First-principles data

According to HSE06, barium substituting for boron in c-BAs (μi = μi(pure element) for every species) (remark: not converged with the cell's size; not checked against measurements) has a defect formation energy of the +1 charge state for EF at the valence band edge of 6.89 eV. According to r²SCAN with HSE06 band edges, beryllium substituting for tantalum in orthorhombic Ta3N5 (Cmcm, orthorhombic) (site 8f (6 N, ⟨d⟩ = 2.09 Å), Δμ(Be) = -1.34 eV, Δμ(Ta) = -1.68 eV) (remark: not checked against measurements) has a defect formation energy of the +1 charge state for EF at the valence band edge of 3.39 eV, a defect formation energy of the 0 charge state for EF at the valence band edge of 4.86 eV, a defect formation energy of the -1 charge state for EF at the valence band edge of 6.21 eV, a defect formation energy of the -3 charge state for EF at the valence band edge of 8.18 eV and a formation energy for EF in the middle of the band gap of 4.53 eV. At the r²SCAN with HSE06 band edges level, manganese substituting for silicon in orthorhombic Si2CN4 (Aea2, orthorhombic) (for atomic reservoirs at Δμ(Mn) = -1.38 eV and Δμ(Si) = -2.98 eV, zero being the pure element) (remark: the host itself is unstable; the chemical potentials are unsure; the defect may not keep this charge in a larger cell; not checked against measurements) shows a defect formation energy of the +2 charge state for EF at the valence band edge of 1.47 eV. According to r²SCAN with HSE06 band edges, niobium substituting for barium in rhombohedral BaTiO3 (R3m, rhombohedral) (under the most favourable growth conditions for the dopant, Δμ_Nb = -0.12 eV and Δμ_Ba = -2.32 eV relative to the elemental phases) (remark: not checked against measurements) has a defect formation energy of the +3 charge state for EF at the valence band edge of -6.77 eV, a defect formation energy of the +2 charge state for EF at the valence band edge of -4.30 eV and a formation energy for EF in the middle of the band gap of -0.83 eV. At the r²SCAN with HSE06 band edges + a polaron self-interaction correction level, barium substituting for scandium in bixbyite Sc2O3 (Wyckoff site 8a, coordination number 6 with O ligands, mean distance 2.12 Å, optimal growth conditions for this dopant, elemental-referenced chemical potentials -4.81 eV (Ba) and -8.01 eV (Sc)) (remark: not converged with the cell's size; not checked against measurements) shows a defect formation energy of the 0 charge state for EF at the valence band edge of 3.73 eV. According to r²SCAN+rVV10 with HSE06 band edges, P on Mg's site in MgZnSe2 (P-4m2) (an ordered alloy, in the growth that favours it most, with chemical potentials relative to the elements of 0 eV for P and -2.6 eV for Mg) (remark: an unsure finite-size correction; not checked against measurements) has a defect formation energy of the +3 charge state for EF at the valence band edge of -0.45 eV. According to r²SCAN with HSE06 band edges, gadolinium substituting for aluminum in cubic ordered In0.25Al0.75As (P-43m, cubic) (ordered phase of the alloy, optimal growth conditions for incorporation, chemical potentials of -2.83 eV (Gd) and -0.47 eV (Al) relative to their elemental references) (remark: the guest's 4f shell is frozen; not checked against measurements) has a defect formation energy of the 0 charge state for EF at the valence band edge of 1.96 eV and a formation energy for EF in the middle of the band gap of 1.96 eV. At the r²SCAN with HSE06 band edges level, a silver interstitial in monoclinic Al7BN8 (Cm, monoclinic) (ordered alloy, under the most favorable growth conditions for the defect, Δμ_Ag = 0 eV relative to the elemental phase) (remark: a lower state may be missing; not checked against measurements) shows a defect formation energy of the +2 charge state for EF at the valence band edge of 1.80 eV, a defect formation energy of the +1 charge state for EF at the valence band edge of 2.21 eV, a defect formation energy of the 0 charge state for EF at the valence band edge of 5.83 eV, a defect formation energy of the -1 charge state for EF at the valence band edge of 10.03 eV and a formation energy for EF in the middle of the band gap of 4.75 eV. At the r²SCAN with HSE06 band edges level, a tantalum interstitial in hexagonal La2O3 (P-3m1, trigonal) (at the chemical-potential limit giving the lowest formation energy, Δμ(Ta) = 0 eV (elemental reference)) (remark: a lower state may be missing; not checked against measurements) shows a defect formation energy of the 0 charge state for EF at the valence band edge of 5.56 eV and a defect formation energy of the -1 charge state for EF at the valence band edge of 10.15 eV. According to r²SCAN with HSE06 band edges, Er on Mg's site in MgZn3Se4 (P-43m) (an ordered alloy, in the growth that favours it most, with chemical potentials relative to the elements of -2.82 eV for Er and -1.24 eV for Mg) (remark: the guest's 4f shell is frozen; not checked against measurements) has a defect formation energy of the +1 charge state for EF at the valence band edge of -0.56 eV, a defect formation energy of the -1 charge state for EF at the valence band edge of 5.16 eV and a formation energy for EF in the middle of the band gap of 0.76 eV. At the r²SCAN+rVV10 with HSE06 band edges level, bromine substituting for sulfur in hexagonal CdS (under the most favourable growth conditions for the dopant, Δμ_Br = -1.57 eV and Δμ_S = -1.57 eV relative to the elemental phases) (remark: not checked against measurements) shows a defect formation energy of the +1 charge state for EF at the valence band edge of -1.41 eV and a formation energy for EF in the middle of the band gap of -0.29 eV. At the r²SCAN+rVV10 with HSE06 band edges level, hydrogen substituting for arsenic in tetragonal ordered AlSb0.5As0.5 (P-4m2, tetragonal) (ordered phase of the alloy, optimal growth conditions for incorporation, chemical potentials of -0.71 eV (H) and -1.22 eV (As) relative to their elemental references) (remark: the defect may not keep this charge in a larger cell; an unsure finite-size correction; not checked against measurements) shows a defect formation energy of the -3 charge state for EF at the valence band edge of 7.77 eV. At the r²SCAN+rVV10 with HSE06 band edges level, a palladium interstitial in stibnite Sb2S3 (Pnma, orthorhombic) (at the chemical-potential limit giving the lowest formation energy, Δμ(Pd) = -0.71 eV (elemental reference)) (remark: a lower state may be missing; not checked against measurements) shows a defect formation energy of the +4 charge state for EF at the valence band edge of -1.02 eV, a defect formation energy of the +3 charge state for EF at the valence band edge of -0.62 eV, a defect formation energy of the +2 charge state for EF at the valence band edge of -0.25 eV, a defect formation energy of the +1 charge state for EF at the valence band edge of 0.45 eV, a defect formation energy of the 0 charge state for EF at the valence band edge of 1.11 eV and a defect formation energy of the -1 charge state for EF at the valence band edge of 2.55 eV. At the r²SCAN+rVV10 with HSE06 band edges level, hydrogen substituting for tellurium in rhombohedral Bi3SbTe6 (R-3m, rhombohedral) (ordered alloy, 6c site, CN = 3 (Bi), mean bond 3.07 Å, H at -0.71 eV and Te at -0.22 eV relative to their elemental phases, under the growth that favours the defect most) (remark: not checked against measurements) shows a defect formation energy of the +3 charge state for EF at the valence band edge of 2.14 eV, a defect formation energy of the +2 charge state for EF at the valence band edge of 2.48 eV, a defect formation energy of the +1 charge state for EF at the valence band edge of 2.04 eV, a defect formation energy of the 0 charge state for EF at the valence band edge of 2.69 eV, a defect formation energy of the -1 charge state for EF at the valence band edge of 3.13 eV and a defect formation energy of the -3 charge state for EF at the valence band edge of 3.69 eV. At the r²SCAN with HSE06 band edges level, erbium substituting for boron in zinc-blende BP (F-43m, cubic) (under the most favourable growth conditions for the dopant, Δμ_Er = -2.96 eV and Δμ_B = -0.26 eV relative to the elemental phases) (remark: not converged with the cell's size; the defect may not keep this charge in a larger cell; the guest's 4f shell is frozen; not checked against measurements) shows a defect formation energy of the -1 charge state for EF at the valence band edge of 10.70 eV. At the r²SCAN+rVV10 with HSE06 band edges level, Mn on In's site in In3AlAs4 (P-43m) (an ordered alloy, in the growth that favours it most, with chemical potentials relative to the elements of -1.04 eV for Mn and -0.72 eV for In) (remark: not converged with the cell's size; not checked against measurements) shows a defect formation energy of the 0 charge state for EF at the valence band edge of 1.11 eV. According to r²SCAN+rVV10 with HSE06 band edges + a hydrogenic model with r²SCAN's band mass, interstitial H in rhombohedral Bi2Se3 (R-3m) (in the growth that favours it most, with chemical potentials relative to the elements of -0.71 eV for H) (remark: a lower state may be missing; not checked against measurements) has a defect formation energy of the 0 charge state for EF at the valence band edge of 1.52 eV. According to r²SCAN with HSE06 band edges, a potassium interstitial in wurtzite InN (with Δμ_K = -1.32 eV relative to the elemental phase) (remark: an unsure finite-size correction; a lower state may be missing; not checked against measurements) has a defect formation energy of the +1 charge state for EF at the valence band edge of 3.77 eV and a formation energy for EF in the middle of the band gap of 4.11 eV. According to r²SCAN with HSE06 band edges + a polaron self-interaction correction, Cd on Mg's site in MgAl2O4 spinel (Fd-3m) (in the growth that favours it most, with chemical potentials relative to the elements of 0 eV for Cd and -3.73 eV for Mg) (remark: not checked against measurements) has a defect formation energy of the +1 charge state for EF at the valence band edge of -0.51 eV. At the r²SCAN with HSE06 band edges level, P on O's site in rhombohedral YOF (R-3m) (in the growth that favours it most, with chemical potentials relative to the elements of -0.05 eV for P and -4.14 eV for O) (remark: an unsure finite-size correction; not checked against measurements) shows a defect formation energy of the +7 charge state for EF at the valence band edge of -15.07 eV. According to r²SCAN with HSE06 band edges, gold substituting for indium in cubic ordered In0.25Al0.75P (P-43m, cubic) (ordered phase of the alloy, optimal growth conditions for incorporation, chemical potentials of -0.06 eV (Au) and -0.5 eV (In) relative to their elemental references) (remark: not converged with the cell's size; not checked against measurements) has a defect formation energy of the +2 charge state for EF at the valence band edge of 1.88 eV. At the HSE06 level, palladium substituting for lanthanum in rhombohedral perovskite LaAlO3 (μi = μi(pure element) for every species) (remark: a hybrid suits this metal reservoir poorly; not checked against measurements) shows a defect formation energy of the -3 charge state for EF at the valence band edge of 18.70 eV. According to r²SCAN with HSE06 band edges, Ce on Hf's site in HfZrO4 (Cmmm) (in the growth that favours it most, with chemical potentials relative to the elements of -8.97 eV for Ce and -9.21 eV for Hf) (remark: the host itself is unstable; the chemical potentials are unsure; not checked against measurements) has a defect formation energy of the 0 charge state for EF at the valence band edge of 0.74 eV, a defect formation energy of the -1 charge state for EF at the valence band edge of 4.29 eV, a defect formation energy of the -2 charge state for EF at the valence band edge of 10.07 eV and a formation energy for EF in the middle of the band gap of 0.74 eV. At the r²SCAN with HSE06 band edges level, a silver interstitial in monoclinic ordered Sc0.125Al0.875N (Cm, monoclinic) (ordered alloy, under the most favorable growth conditions for the defect, Δμ_Ag = 0 eV relative to the elemental phase) (remark: a lower state may be missing; the defect may not keep this charge in a larger cell; an unsure finite-size correction; not checked against measurements) shows a defect formation energy of the +4 charge state for EF at the valence band edge of 2.96 eV. At the r²SCAN with HSE06 band edges level, rhenium substituting for tin in tetragonal Zn2SnO4 (P4_122, tetragonal) (under the most favourable growth conditions for the dopant, Δμ_Re = -0.71 eV and Δμ_Sn = -1.38 eV relative to the elemental phases) (remark: not checked against measurements) shows a defect formation energy of the +3 charge state for EF at the valence band edge of -4.77 eV, a defect formation energy of the +2 charge state for EF at the valence band edge of -3.68 eV, a defect formation energy of the +1 charge state for EF at the valence band edge of -1.96 eV, a defect formation energy of the 0 charge state for EF at the valence band edge of 0.49 eV and a formation energy for EF in the middle of the band gap of -0.41 eV. At the r²SCAN with HSE06 band edges level, Pt on In's site in InAlP2 (P-4m2) (in the growth that favours it most, with chemical potentials relative to the elements of -1.34 eV for Pt and -0.24 eV for In) (remark: not checked against measurements) shows a defect formation energy of the +2 charge state for EF at the valence band edge of 2.19 eV, a defect formation energy of the +1 charge state for EF at the valence band edge of 2.22 eV, a defect formation energy of the 0 charge state for EF at the valence band edge of 2.78 eV, a defect formation energy of the -1 charge state for EF at the valence band edge of 3.90 eV, a defect formation energy of the -2 charge state for EF at the valence band edge of 5.62 eV and a formation energy for EF in the middle of the band gap of 2.77 eV. According to r²SCAN with HSE06 band edges, platinum substituting for niobium in B-Nb2O5 (under the most favourable growth conditions for the dopant, Δμ_Pt = 0 eV and Δμ_Nb = -7.36 eV relative to the elemental phases) (remark: the defect may not keep this charge in a larger cell; not checked against measurements) has a defect formation energy of the +3 charge state for EF at the valence band edge of -0.07 eV. According to r²SCAN with HSE06 band edges, B on Si's site in ZrSiO4 (I41/amd) (with chemical potentials relative to the elements of 0 eV for B and 0 eV for Si) (remark: the defect may not keep this charge in a larger cell; not checked against measurements) has a defect formation energy of the +2 charge state for EF at the valence band edge of 3.94 eV. At the r²SCAN with HSE06 band edges level, bismuth substituting for zinc in orthorhombic ordered Mg0.5Zn0.5O (Pmc2_1, orthorhombic) (ordered phase of the alloy, optimal growth conditions for incorporation, chemical potentials of 0 eV (Bi) and -1.15 eV (Zn) relative to their elemental references) (remark: the host itself is unstable; the chemical potentials are unsure; not checked against measurements) shows a defect formation energy of the +1 charge state for EF at the valence band edge of -1.25 eV and a formation energy for EF in the middle of the band gap of 0.68 eV. At the HSE06 level, lithium substituting for indium in monoclinic ordered In0.125Al0.875N (Cm, monoclinic) (ordered alloy, elemental reference states for all atomic chemical potentials) (remark: not checked against measurements) shows a defect formation energy of the -2 charge state for EF at the valence band edge of 5.56 eV. According to r²SCAN with HSE06 band edges, P on O's site in cubic SrTiO3 (Pm-3m) (in the growth that favours it most, with chemical potentials relative to the elements of -0.27 eV for P and -4.2 eV for O) (remark: not checked against measurements) has a defect formation energy of the +2 charge state for EF at the valence band edge of -1.21 eV and a defect formation energy of the +1 charge state for EF at the valence band edge of 1.01 eV. At the r²SCAN with HSE06 band edges level, scandium substituting for titanium in tetragonal PbTiO3 (P4mm, tetragonal) (under the most favourable growth conditions for the dopant, Δμ_Sc = -8.01 eV and Δμ_Ti = -8.05 eV relative to the elemental phases) (remark: not checked against measurements) shows a defect formation energy of the -1 charge state for EF at the valence band edge of 1.43 eV and a formation energy for EF in the middle of the band gap of -0.10 eV.